Computed values

Compound  Symmetry  Case  Method  Calculated least direct gap by G0W0, before the exciton [eV]
LiGaS2  Pna21  gap: G0W0  G₀W₀@r2SCAN  4.95